DFT results

When ordered Sn0.25Ge0.75S0.5Se0.5 in R3m (3 GPa) is calculated with PET-OMAD-S (machine-learned potential), the cell volume per atom is 20.5 Å3/atom.

We ran DFT (r2SCAN) on Ag2CdGeS4 in I-4 (+1.5% biaxial strain in the (001) plane) (remark: without LO-TO splitting) and found that its top zone-centre optical mode is 366 cm⁻¹.

When TiO2 (phase not stated) is measured, the band gap is 3.03 eV (0 K). We ran GFN1-xTB (tight binding) on TiO2 in Pna21 and found that its calculated E_g is 3.17 eV.

We ran PET-OMat-S (machine-learned potential) on ordered Sc0.5In0.5N in P3m1 and found that its lowest optical phonon frequency at Γ (imaginary shown as negative) is 122.5 cm⁻¹.

When Zn2SiO4 in P-3m1 is calculated with SOGGA, the bulk modulus K is 141 GPa.

We ran HSEsol on ZrCu2Zn in Fm-3m and found that its density of electronic states g(E) within roughly 0.2 eV on either side of the Fermi level is 0.239 states/eV per atom and its average v_F is 6.852 10⁵ m/s.

When ZnP2 in I4122 is calculated with DFT-PBEsol, the c13 is 43.05 GPa, the c33 is 144.2 GPa, the c44 is 57.02 GPa and the ν (Hill average) is 0.244.

We ran LC-ωPBE on Li2SiSSe2 in Imm2 (lattice parameters set to Li2GeSSe2 values) and found that its calculated lowest direct band-gap energy E_dir is 6.269 eV.